{"formula": "stepped Rh(211) with one top-plane Rh atom replaced by H", "case": "vacancy formation included, H at the side of the vacancy", "xc": "rev-vdW-DF2", "height of H above the clean surface's top atoms [Å]": 0.33, "displacement of H from the lattice site [Å]": 1.73, "distance from H to the nearest Rh [Å]": 1.76, "Bader charge of H [e]": -0.14, "largest displacement of a host atom [Å]": 0.09}
{"formula": "aqueous conversion of [Y(C4H3O6)(H2O)6] (capped square antiprismatic, singlet, ligand bound by 1 alcohol O and 2 carboxyl O, protonated at alcohol O) to [Y(C4H3O6)(H2O)4] (capped trigonal prismatic, singlet, ligand bound by 1 alcohol O and 2 carboxyl O, protonated at alcohol O)", "case": "balanced by liquid water; ligand, in any protonation state: L-tartrate", "xc": "r2SCAN-D4/SMD//B3LYP-D4 with no outer waters", "remark": "not checked against measurements", "standard Gibbs energy change at 25 °C [kJ/mol]": -6.7}
{"formula": "an extra Mo atom in amorphous Sc2O3", "case": "charge +2, mean over cells' lowest sites", "xc": "DFT-r2SCAN", "remark": "this method missed its lab check; a learned potential made the glass; charge or spin leaves the guest in some cells", "distance from Mo to its nearest atom [Å]": 2.08}
{"formula": "the gas-phase ion-pair formation e⁻ + Pt(CO)3(CNMe) → Pt(CO)2(CNMe)⁻ + CO⁺ + e⁻", "case": "CNMe: methyl isocyanide", "xc": "ωB97M-V//ωB97X-D3(BJ)", "remark": "not checked against measurements", "thermochemical threshold energy at 0 K [eV]": 14.16}
{"formula": "β-Si3N4", "sg": "P63/m", "case": "C on Si's site next to Ti on Si's site, net spin 1 μB at charge +1 and 0 μB at charge 0, in a metastable form at charge +1", "xc": "HISS", "remark": "such values missed their lab check", "vertical emission energy if radiative (electron capture at charge +1) [eV]": 5.16, "vertical photoionization energy (hole release from charge +1) [eV]": 1.47}
{"formula": "the reaction Mo(NH3)(PF3)2* → Mo(PF3)2* + NH3* on Mo/N-terminated β-Mo2N(001)", "xc": "harmonic transition-state theory on RPBE//rev-vdW-DF2", "remark": "the program warned about an electronic state", "log10 of the backward rate constant in s⁻¹ (300 °C, per site at unit coverages)": 8.9}
{"formula": "GeO2 on Ge(001)", "case": "Ge atom (bonded to 1 O at 1.77 Å and 2 Ge at 2.49 Å; 0.0 Å from the defect's centre; 0.8 Å into the Ge from the interface) at a Ge dangling bond (backed by two Ge and one O) (charge 0; spin moment 1 μB; 0.8 Å into the Ge from the interface) in a stack", "xc": "DFT-HSE06", "remark": "one small model of the interface", "intrinsic-atomic-orbital (IAO) charge of Ge (ground state) [e]": 0.56}
{"formula": "monoclinic gallium sesquioxide", "case": "H-Zn pair (H_{i}–Zn_{Ga}), charge +1, spin 1/2, on the Ga site with 4 O at a mean 1.84 Å, about C1 symmetry, nucleus: Zn with 4 O at 1.84 to 2.04 Å, part of the defect, 2.01 Å from the atom with the most spin", "xc": "DFT-HSE06", "remark": "the isotropic part lacks core polarization", "principal ⁶⁷Zn hyperfine value (smallest in size) [MHz]": -11.1, "principal ⁶⁷Zn hyperfine value (middle in size) [MHz]": -11.8, "principal ⁶⁷Zn hyperfine value (largest in size) [MHz]": -15.4}
{"formula": "gas-phase dissociative ionization e⁻ + Mg(EtCp)(OH) → Mg(OH) + EtCp⁺ + 2 e⁻", "xc": "r2SCAN-D4//ωB97X-D3(BJ)", "remark": "not checked against measurements; a ground state's spin is unsure", "thermochemical threshold energy at 0 K [eV]": 11.02}
{"formula": "In-Ga-Zn oxide (amorphous, 4:2:3 metal atomic ratio)", "case": "Zn atom (bonded to 4 O; 3.59 Å from the defect) at an O vacancy (charge +2; the missing O was bonded to 4 In; nearest metals In at 2.3 Å, In at 2.5 Å, In at 2.6 Å, Zn at 3.2 Å and In at 3.4 Å)", "xc": "LAK on r2SCAN geometries", "remark": "such values missed their lab check; a learned potential made the glass", "quadrupole coupling C_Q of ⁶⁷Zn [MHz]": -18.1}
{"formula": "the reaction AlH3* + CuCl* → AlH3Cl* + Cu* on Al/Cu-terminated η2-CuAl(001) (axes b < c < a)", "xc": "harmonic transition-state theory on rev-vdW-DF2", "remark": "this method missed its lab check on barriers; a lower path, on which other bonds change too, may exist", "log10 of the forward rate constant in s⁻¹ (200 °C, per site at unit coverages)": 4.3, "log10 of the forward rate constant in s⁻¹ (300 °C, per site at unit coverages)": 5.7, "log10 of the forward rate constant in s⁻¹ (400 °C, per site at unit coverages)": 6.7, "log10 of the backward rate constant in s⁻¹ (300 °C, per site at unit coverages)": 6.8}
{"formula": "Co substituting for Al at the coincidence interface of NiAl(110) with Si-terminated 3C-SiC(111)", "case": "one solute atom per 1.16 nm², matched at 10:14 surface cells, rotated by 10.9°, SiC strained by 1.4% and -0.6%", "xc": "RPBE", "remark": "not checked against measurements; an idealized interface, with no sites tried inside the SiC", "segregation energy from a substitutional site in bulk NiAl (negative if bound) (most stable site) [eV]": -0.34}
{"formula": "protolytic elimination of HCl from MoCl2I2 + HI to form MoClI3 in the gas phase", "xc": "ωB97X-D3(BJ)", "activation entropy at 298 K and 1 bar (from separated reactants, triplet path) [J/(mol K)]": -150.8, "zero-point contribution to the activation enthalpy (from separated reactants, triplet path) [kJ/mol]": 0.8}
{"formula": "In-Ga-Zn oxide (amorphous, 2:1:2 metal atomic ratio)", "case": "In atom (bonded to 5 O and 1 H; to 6 O without the defect; 2.04 Å from the defect) at an O vacancy holding one H (charge -1; as H on metal; the missing O was bonded to 3 In and 1 Zn; nearest metals In at 1.8 Å, In at 2.2 Å, Zn at 2.2 Å, In at 2.3 Å and Zn at 3.7 Å)", "xc": "LAK on r2SCAN geometries", "remark": "such values missed their lab check, which had only other elements; a learned potential made the glass; it may ionize in a larger cell; metals trap two of the electrons, and in HSE06 such forms are almost never as stable as charge +1", "quadrupole coupling C_Q of ¹¹⁵In [MHz]": 103}
{"formula": "gallium mononitride", "case": "Ca-B pair (CaGa–BGa), charge 0, spin 1/2, about Cs symmetry, nucleus: Ca with 4 N at 2.22 to 2.29 Å, part of the defect, 3.14 Å from the atom with the most spin", "xc": "DFT-HSE06", "remark": "the isotropic part lacks core polarization", "principal ⁴³Ca hyperfine value (smallest in size) [MHz]": 0.27, "principal ⁴³Ca hyperfine value (middle in size) [MHz]": -0.29, "principal ⁴³Ca hyperfine value (largest in size) [MHz]": 0.34}
{"formula": "an extra Sn atom in amorphous Pd80Si20", "case": "relaxed from the largest voids, mean over sites", "xc": "DFT-r2SCAN", "remark": "a learned potential made the glass", "Bader charge of Sn (at rest) [e]": 0.87, "Bader volume of Sn (at rest) [Å³]": 15.0, "magnetic moment of Sn (at rest) [μB]": 0, "distance from Sn to its nearest atom (at rest) [Å]": 2.57}
{"formula": "Pca2₁ HfO2 with 12.5% Gd on cation sites, compensated by vacancies on 3.12% of O sites", "case": "ε_xx = ε_yy = 0% referred to the polar phase's (111) plane, this phase's own lowest-energy orientation, one SQS realization, Hf28Gd4O62", "xc": "DFT-r2SCAN", "remark": "not checked against measurements", "shortest edge of the pseudocubic cell [Å]": 5.087, "middle edge of the pseudocubic cell [Å]": 5.138, "longest edge of the pseudocubic cell [Å]": 5.266}
{"formula": "Al3 Pd2", "sg": "P-3m1", "case": "unsupported Ø 0.58 nm nanowire with [2-1-10] axial orientation, made, wire stoichiometry Al4Pd3, 7 atoms in the 1D unit cell", "xc": "DFT-r2SCAN", "share of the bulk's bonds lost in the ideal cut (bonds of up to 3.08 Å) [%]": 39, "share of undercoordinated atoms in the ideal cut [%]": 100}
{"formula": "bare Al(111)", "case": "ordered monolayer of the phosphonic acid C11H23O3P (R-PO(OH)2 → RPO3H* + ½ H2, R = undec-10-enyl), 3.63 molecules per nm², 1 per cell", "xc": "BEEF-vdW on rev-vdW-DF2 geometries", "remark": "not checked against measurements", "work function of the uncoated surface [eV]": 4.29}
{"formula": "the gas-phase dissociation Fe(C2Me2)(CO)4 → Fe(CO)4 + MeC≡CMe", "case": "C2Me2: 2-butyne", "xc": "PBE0-D3(BJ)//ωB97X-D3(BJ)", "remark": "not checked against measurements; the double hybrid and the other functionals disagree; a ground state's spin is unsure", "bond dissociation energy at 0 K [eV]": 1.04}
{"formula": "oxygen vacancy with added hydrogen near the interface between HfO2 and (001) silicon", "case": "located 6.5 Å into the amorphous HfO2 film from interface 1, the upper (001) silicon surface", "xc": "HISS", "remark": "one site in one model; a lower structure may be missing; not checked against measurements", "passivation reaction energy (negative if exothermic) exchanging atoms with H2 molecules (Fermi level at mid-gap of Si) [eV]": -1.14}
{"formula": "gas-phase Rh(Me-amd)(CO)2 + O -> Rh(CH3NC(CH3)NCH2)(CO)2 + OH", "case": "Me-amd: N,N'-dimethylacetamidinate", "xc": "PBE0-D3(BJ)//ωB97X-D3(BJ)", "remark": "the same calculation in ωB97M-V missed its lab check on transition metals' reaction enthalpies", "reaction enthalpy at 298 K [kJ/mol]": -79.2}
{"formula": "amorphous In-Ga-Zn oxide (In:Ga:Zn = 3:1:1)", "case": "O atom (bonded to 3 In and 1 Zn; 3.36 Å from the defect) at an O vacancy (charge +2; the missing O was bonded to 2 In and 1 Ga; nearest metals Ga at 2.1 Å, In at 2.2 Å, In at 2.3 Å, In at 3.1 Å and Zn at 3.4 Å)", "xc": "DFT-r2SCAN", "remark": "such values missed their lab check; a learned potential made the glass; the sign means little, as η is near 1", "quadrupole coupling C_Q of ¹⁷O [MHz]": -3.15, "field-gradient asymmetry η": 0.96}
{"formula": "CoSi2(s) formation via Co(CO)4(g) + 6 SiH2Cl2(g) → CoSi2(s) + 4 SiHCl3(g) + 4 CO(g) + 4 H2(g)", "xc": "optB88-vdW//rev-vdW-DF2", "remark": "this method missed its lab check, putting depositions too far uphill", "electronic reaction energy [eV]": 0.73, "reaction free energy with each gas at 1 bar (200 °C) [eV]": -2.16, "reaction free energy with each gas at 1 bar (300 °C) [eV]": -2.68, "reaction free energy with each gas at 1 bar (400 °C) [eV]": -3.22}
{"formula": "non-crystalline In-Zn oxide of metal composition In:Zn = 1:2", "case": "O atom (bonded to 3 In; 2.44 Å from the defect) at interstitial H (charge -1; as a hydroxyl; nearest metals Zn at 2.3 Å, Zn at 2.4 Å, In at 2.8 Å, Zn at 3.0 Å and In at 3.0 Å)", "xc": "LAK on r2SCAN geometries", "remark": "such values missed their lab check; a learned potential made the glass; it may ionize in a larger cell; metals trap two of the electrons, and in HSE06 such forms are almost never as stable as charge +1", "quadrupole coupling C_Q of ¹⁷O [MHz]": 5.44}
{"formula": "CH3 on the (321) surface of molybdenum precovered with 6.3 iodine atoms per nm²", "case": "surface cell area 1.11 nm²", "xc": "RPBE//rev-vdW-DF2", "remark": "the same calculation in rev-vdW-DF2 missed its lab check on clean surfaces", "adsorption energy (negative if bound) [eV]": -1.48, "change in adsorption energy from the clean surface (positive if weaker) [eV]": 0.87}
{"formula": "gas-phase dissociative ionization e⁻ + PH2(NMe2) → PH2 + NMe2⁺ (rearranged) + 2 e⁻", "xc": "r2SCAN-D4//ωB97X-D3(BJ)", "remark": "not checked against measurements", "thermochemical threshold energy at 0 K [eV]": 8.46}
{"formula": "amorphous Si2N2O surface with 1.7 NH2/nm², 3.4 OH/nm² and 3.4 NH/nm²", "case": "etch step (*N)(*O)2Si(NH2) + HF(g) + NH3(g) → (*N)(*O)2SiF + NH3(g) + NH3(g) (HF replacing NH2, with NH3 as the proton's relay), site: Si, initial bonds: O 1.63 Å, O 1.64 Å, N 1.71 Å, N 1.72 Å, bond broken: 1.71 Å, cell area: 1.18 nm²", "xc": "r2SCAN+rVV10", "remark": "one patch of a glass that a learned potential made; one site of one small amorphous model; the saddle covers only a later part of the step; the saddle may be that of another motion; the surface is metastable, as it has a lower form", "zero-point correction to the transition-state energy (relative to the separated reactants) [eV]": 0.24}
{"formula": "gaseous TiCl4(SMe2)", "case": "name: tetrachloro(dimethyl sulfide)titanium", "xc": "binary-encounter-Bethe (BEB) theory on G0W0 levels//ωB97X-D3(BJ)", "remark": "not checked against measurements", "electron-impact ionization rate coefficient (Maxwellian electrons, kT = 2 eV) [m³/s]": 5.8e-16, "electron-impact ionization rate coefficient (Maxwellian electrons, kT = 3 eV) [m³/s]": 5.4e-15, "electron-impact ionization rate coefficient (Maxwellian electrons, kT = 5 eV) [m³/s]": 3.7e-14, "electron-impact ionization rate coefficient (Maxwellian electrons, kT = 10 eV) [m³/s]": 2e-13}
{"formula": "single Bi atom adsorbed at a close-packed step of Cu(100)", "xc": "transition-state theory on r2SCAN+rVV10", "remark": "this method missed its lab check on barriers; the prefactor is assumed, and may be tenfold off", "rate per path of descending the step by exchange (25 °C) [s⁻¹]": 160, "rate per path of descending the step by exchange (100 °C) [s⁻¹]": 16000, "rate per path of descending the step by exchange (250 °C) [s⁻¹]": 3.3e+06, "rate per path of descending the step by exchange (400 °C) [s⁻¹]": 6.1e+07}
{"formula": "Si-C bond rupture in the SiF3-CH2Cl model cluster by OH⁻(aq), representing a pristine or plasma-processed low-k film", "case": "plus 3 explicit H2O, etchant conc. 1 M, proceeding associatively", "xc": "DLPNO-CCSD(T)/CBS//B3LYP-D4 plus ωB97M-V/SMD solvation", "remark": "this method missed its lab check; no saddle was found, so a constrained structure stands in for it; in ωB97M-V/SMD it lies below a neighboring minimum, so is no barrier from that side", "Gibbs energy of the first transition state relative to the separated reactants (Si-O forms and H transfer, 25 °C) [kJ/mol]": 31.8}
{"formula": "gas-phase ligand exchange NbH3Cp2 + Al(CH3)3 → NbH3(CH3)Cp + Al(CH3)2Cp", "xc": "ωB97M-V//ωB97X-D3(BJ)", "remark": "not checked against measurements; one step's saddle wasn't found in DFT", "transition-state enthalpy at 298 K (relative to the separated reactants, singlet path, step 1 of 2) [kJ/mol]": 148.4}